Calculated properties

Ga2SeTe2, sheet
functional: PET-MAD-S 1.6 (machine-learned potential)
lowest optical phonon at the zone centre (negative if imaginary): -54.99 cm⁻¹

Al2Sc5N7 (No. 119)
functional: MACE-MPA-0 (machine-learned potential)
lowest optical phonon at the zone centre (negative if imaginary): 88.88 cm⁻¹

GaSb2P3 (I-4m2)
functional: PET-OMAD-S (machine-learned potential)
lowest optical phonon at the zone centre (negative if imaginary): -30.05 cm⁻¹

Na4RuO4 (No. 87)
functional: MACE-MPA-0 (machine-learned potential)
lowest optical phonon at the zone centre (negative if imaginary): 138.7 cm⁻¹

Ca2ZrTiO6 (No. 38)
functional: GGA-PBEsol
lowest optical phonon at the zone centre (negative if imaginary): -132.3 cm⁻¹

GaBP2 (R3m), -3% biaxial strain in the (0001) plane
functional: PET-OMat-S+D3(BJ) (machine-learned potential)
lowest optical phonon at the zone centre (negative if imaginary): 131.1 cm⁻¹

PbGeSiN4 (No. 24)
functional: PET-OMAD-S (machine-learned potential)
lowest optical phonon at the zone centre (negative if imaginary): 68.08 cm⁻¹

GaTaC2 (No. 186), on the lattice of GaVC2
functional: PET-OMAD-S (machine-learned potential)
lowest optical phonon at the zone centre (negative if imaginary): 51.06 cm⁻¹

InGaN2 (P-4m2), -1% biaxial strain in the (001) plane
functional: GGA-PBE
lowest optical phonon at the zone centre (negative if imaginary): 142.1 cm⁻¹

CdHgSTe (No. 25)
functional: Stillinger-Weber (force field)
lowest optical phonon at the zone centre (negative if imaginary): 78.54 cm⁻¹

NbTiGe2Si2 (No. 22)
functional: GGA-PBE
lowest optical phonon at the zone centre (negative if imaginary): 121.2 cm⁻¹

Co5Ag6Au (P3m1)
functional: EAM (force field)
lowest optical phonon at the zone centre (negative if imaginary): 22.85 cm⁻¹

SnSi3O8 (No. 115)
functional: rigid-ion Morse (force field)
lowest optical phonon at the zone centre (negative if imaginary): -58.71 cm⁻¹

WMo (R-3m), at 3 GPa
functional: SevenNet-l3i5 (machine-learned potential)
remark: doubtful: it relaxed to a cell whose proportions differ from the given one's by over 8%
lowest optical phonon at the zone centre (negative if imaginary): 58.60 cm⁻¹

SnCO4 (No. 82)
functional: GGA-PBE
lowest optical phonon at the zone centre (negative if imaginary): 148.3 cm⁻¹
mean electronic relative permittivity: 3.448
long-wavelength refractive index (mean over directions): 1.857
birefringence (extraordinary less ordinary index): 0.012

TaSbO5 (I4mm)
functional: PET-OMat-S+D3(BJ) (machine-learned potential)
lowest optical phonon at the zone centre (negative if imaginary): -152.7 cm⁻¹

KAl4O6I (No. 191)
functional: GGA-PBEsol
lowest optical phonon at the zone centre (negative if imaginary): -89.81 cm⁻¹

Sc2InAl2N5 (No. 166), -1% uniaxial strain along [0001]
functional: MACE-MPA-0 (machine-learned potential)
lowest optical phonon at the zone centre (negative if imaginary): 100.5 cm⁻¹

Cs2InScH6 (Fm-3m)
functional: MACE-MPA-0 (machine-learned potential)
lowest optical phonon at the zone centre (negative if imaginary): 60.88 cm⁻¹

akimotoite (MgSiO3), +2% uniaxial strain along [0001], other dimensions held
functional: r²SCAN+rVV10
lowest optical phonon at the zone centre (negative if imaginary): 276.6 cm⁻¹

wurtzite InN, -1.5% uniaxial strain along [0001], other dimensions held
functional: AM05
lowest optical phonon at the zone centre (negative if imaginary): 84.89 cm⁻¹

BaCd2Sb2 (Cmc21)
functional: PET-OMat-S (machine-learned potential)
lowest optical phonon at the zone centre (negative if imaginary): -40.37 cm⁻¹

Fe2Co3Ni3 (No. 69)
functional: EAM (force field)
lowest optical phonon at the zone centre (negative if imaginary): 106.8 cm⁻¹

diamond (C), -2% biaxial strain in the (001) plane
functional: GFN1-xTB (tight binding)
lowest optical phonon at the zone centre (negative if imaginary): 1355 cm⁻¹

rutile TiO2 (No. 136), +2.4% uniaxial strain along [001]
functional: GGA-PBE
lowest optical phonon at the zone centre (negative if imaginary): -147.6 cm⁻¹
mean electronic relative permittivity: 8.124
long-wavelength refractive index (mean over directions): 2.850
experiment: unstrained TiO2 (rutile, P42/mnm): electronic permittivity 7.37 (weighted mean over directions), refractive index 2.903 (at 589 nm, higher of two principal indices)

KLaZr2O6 (No. 25)
functional: MACE-MPA-0 (machine-learned potential)
lowest optical phonon at the zone centre (negative if imaginary): 49.16 cm⁻¹

SnSi5 (No. 44), at 0.5 GPa
functional: GGA-PBEsol
lowest optical phonon at the zone centre (negative if imaginary): 82.74 cm⁻¹

CaTiO3 (No. 99)
functional: SevenNet-l3i5+D3(BJ) (machine-learned potential)
lowest optical phonon at the zone centre (negative if imaginary): 125.2 cm⁻¹

GeBi2Te4, sheet
functional: GGA-PBEsol
lowest optical phonon at the zone centre (negative if imaginary): 28.93 cm⁻¹

SnGeSi6 (No. 160), +2.4% biaxial strain in the (0001) plane
functional: GGA-PBE
lowest optical phonon at the zone centre (negative if imaginary): 92.08 cm⁻¹

Sr3InNbO7 (No. 107)
functional: SevenNet-l3i5 (machine-learned potential)
lowest optical phonon at the zone centre (negative if imaginary): -142.3 cm⁻¹

GeHgTe2 (No. 166)
functional: PET-MAD-S 1.6 (machine-learned potential)
lowest optical phonon at the zone centre (negative if imaginary): 14.22 cm⁻¹